DFT results

formula & space group & case & functional & remark & ionization energy [eV] \\
\hline
MoLaN3 (11-20) surface & No. 161 & terminated by half a plane of N over half a plane of N and N, from the bulk band edges & HSE06 hybrid DFT & - & 5.68 \\
half-Heusler BiNiSc (111) surface & - & terminated by Bi over Ni, from the bulk band edges & HSE06 hybrid DFT & - & 4.63 \\
InBiSr2Se5 (100) surface & No. 36 & terminated by InBiSr2Se5 over InBiSr2Se5, from the bulk band edges & r²SCAN+rVV10 & - & 5.08 \\
V2O3 & Iba2 & (011) surface, ending in O over VO, O and 2 V, from the bulk band edges & r²SCAN+U & - & 4.27 \\
BaV2F12 & C2 & (001) surface, ending in F over F and F, from the bulk band edges & HSE06 hybrid DFT & - & 11.55 \\
CuGaSnS4 & I-4 & (001) surface, ending in half a plane of Ga over 2 S, from the bulk band edges & HSE06 hybrid DFT & - & 7.05 \\
Sb4Se3S3 (10-1) surface & No. 11 & terminated by Se over Se, from the bulk band edges & r²SCAN+rVV10 & - & 5.83 \\
CuMnCrO4 & Imma & (011) surface, ending in half a plane of Mn over Cu, from the bulk band edges & r2SCAN meta-GGA & - & 3.86 \\
Ba2OTe (101) surface & No. 129 & terminated by Te over Ba, from the bulk band edges & HSE06 hybrid DFT & - & 5.61 \\
CuErSrS3 (130) surface & No. 63 & terminated by Cu over SrS, from the bulk band edges & r2SCAN meta-GGA & 4f levels left out & 4.18 \\
Rb2GeB4O9 (100) surface & No. 4 & terminated by O (out of BO) over B, O, O, BO, O, 2 O, BO, B (out of BO) and Rb3Ge2O2, from the bulk band edges & r2SCAN meta-GGA & - & 6.51 \\
WBi6O12 (10-10) surface & No. 148 & terminated by Bi over BiO (out of BiO2), half a plane of O, O (out of BiO2) and BiO2, from the bulk band edges & r2SCAN meta-GGA & - & 4.76 \\
Au3CuTe2 (0001) surface & No. 166 & terminated by half a plane of Cu over Te, from the bulk band edges & r²SCAN+rVV10 & - & 5.02 \\
NaPrTiO4 & P4/nmm & (101) surface, ending in O over Pr, from the bulk band edges & r2SCAN meta-GGA & 4f levels left out & 5.22 \\
NbCu3SeS3 (10-11) surface & No. 160 & terminated by half a plane of Cu over 2 S, from the bulk band edges & r2SCAN meta-GGA & - & 4.74 \\
Ag2Al2Te3S & C2 & (11-1) surface, ending in AlTe over Te, from the bulk band edges & r²SCAN+rVV10 & - & 5.50 \\